Calculated properties

[optB88-vdW//rev-vdW-DF2] Mo(NH)(CO)3* on the Mo/N-terminated β-Mo2N(001) surface (remark: the same calculation in rev-vdW-DF2 missed its lab check): formation energy referenced to solid Mo and gas-phase CH4, H2O, NH3 and H2 = 2.65 eV
[ωB97M-V with measured sublimation enthalpies] the reaction Ru(PF3)5(g) + 15 H2O(g) → Ru(s) + 15/2 O2(g) + 5 PH3(g) + 15 HF(g) (remark: this method missed its lab check): ΔH(298 K) of reaction = 46.75 eV
[r2SCAN+rVV10] bare cubic TaN(100), distorted, N atom (bonded to N, and to Ta of the surface) of intact adsorbed N2O, coverage 0.65 per nm² (remark: the thin slab distorts; the surface is metastable, as it has a lower form; at best metastable, as a reacted form is lower): N–N bond length = 1.37 Å, length of the N-Ta bond to the substrate = 1.89 Å, height relative to the topmost heavy atom of the surface before adsorption = 1.7 Å
[BEEF-vdW on rescaled rev-vdW-DF2 geometries] In substituting for one Ni atom 2.0 Å beneath the (111) surface of ferromagnetic Ni (remark: the same calculation in rev-vdW-DF2 missed its lab check on pure metals): formation energy of substitutional In on the Ni site relative to InH3(g) − 3/2 H2(g) and ferromagnetic Ni(s) = -1.67 eV, E_seg (vs. equivalent site 4.0 Å deep, negative when this site is preferred) = -0.05 eV
[LAK on r2SCAN geometries] amorphous InGaZnO4, Zn atom (bonded to 4 O at 1.94 to 2.08 Å), defect-free, quenched sample 3 (remark: such values missed their lab check; a learned potential made the glass): ⁶⁷Zn NMR quadrupolar coupling parameter C_Q = 14.9 MHz
[transition-state theory on ωB97M-V//r2SCAN+rVV10] a-SiO2 with a surface OH coverage of 4.1 per nm², reaction O-H* + IMe → O* and (IMe·H)* (IMe = 1,3-dimethylimidazol-2-ylidene), surface cell area 1.45 nm², p = 10 Pa (remark: r2SCAN+rVV10 missed its lab check on sticking probabilities; no saddle was found; one patch of a glass that a learned potential made; the reference surface relaxed to a lower form; the slab has a lower form): log10(forward TOF / s⁻¹) at 250 °C, without the back reaction = 4.4
[transition-state theory on rev-vdW-DF2//r2SCAN+rVV10] hydroxylated m-ZrO2(-111) with 4.5 × 10¹⁴ bridging OH/cm², reaction O-H* + Hf(MeCp)2Me(OMe) → O-Hf(MeCp)2Me* + MeOH (Hf(MeCp)2Me(OMe) = methoxo(methyl)bis(methylcyclopentadienyl)hafnium), surface cell area 1.33 nm², p = 10 Pa (remark: this method missed its lab check on sticking probabilities; a lower path may exist; includes a rearrangement of the surface): Arrhenius activation energy at 250 °C, relative to the adsorbed state = 0.46 eV, log10 of the rate constant from the adsorbed state in s⁻¹ at 250 °C = 9.1
[ωB97M-V/SMD//B3LYP-D4 with 12 explicit outer waters plus a DLPNO-CCSD(T) correction found without them] reaction of [Zn(HO2)(H2O)5]⁺ with HO2⁻ in water yielding dissolved [Zn(HO2)2(H2O)3] plus 2 H2O, ligand, in any protonation state: peroxide (remark: the same calculation in ωB97M-V/SMD missed its lab check; the method's mean absolute error on like measurements is 2.3 log units): log10 of the association constant at 25 °C = 4.0
[LAK on r2SCAN geometries] amorphous In-Ga-Zn oxide (In:Ga:Zn = 2:2:1), In atom (bonded to 5 O; 2.74 Å from the defect) at interstitial H (charge +1; as a hydroxyl; nearest metals Ga at 2.5 Å, In at 2.7 Å, Ga at 2.8 Å, Zn at 2.8 Å and In at 2.9 Å) (remark: such values missed their lab check, which had only other elements; a learned potential made the glass; the sign means little, as η is near 1): C_Q(¹¹⁵In) = 261 MHz
[r2SCAN+rVV10] organosilicate glass (SiCOH) in porous form (methyl:Si = 2:3, cell formula Si27C18O45H54), reaction Si-CH3 + H2O → Si-OH + CH4 of one molecule with one Si-CH3 bond, at the transition state for a single 1.84 Å bond selected for its low TS energy, attacked Si coordinated by 3 O and 1 C, leaving C by 3 H and 1 Si at 110°, 111° and 111° to that bond (remark: the glass is a bond-switching model): Bader charge on Si at the site of attack = 3.22 e, Bader charge of the leaving carbon = -0.60 e, net Bader charge on the reacting molecule's O = -1.41 e, partial charge (Bader) on the transferred H = 0.57 e
[PBEsol + Boltzmann transport with a constant relaxation time] AsPd5 (C2/m), r2SCAN-optimized geometry with lattice parameters a < b < c (remark: the same calculation in r2SCAN missed its lab check on Hall coefficients for a constant mean free path): ordinary Hall coefficient R0 in the weak-field limit at 295 K, averaged over directions (negative for electron-like carriers) = -0.698 ×10⁻¹⁰ m³/C
[rev-vdW-DF2//r2SCAN+rVV10] slab of Si(111) whose top-layer atoms are each capped with one H, etch step (*Si)3Si• + CH3Cl(g) → (*Si)3SiCl + CH3(g) (the dangling bond taking Cl from CH3Cl), simulation cell of 1.15 nm² (remark: r2SCAN+rVV10 missed its lab check on barriers; semilocal DFT tends to lower or remove radicals' barriers): intrinsic activation barrier (referenced to the adsorbed reactants) = 0.22 eV, ΔETS vs. isolated reactants = -0.01 eV, reverse barrier from the adsorbed products = 0.47 eV, overall reaction barrier, taken as the greatest climb from any state to a later one on the energy profile including desorption = 0.22 eV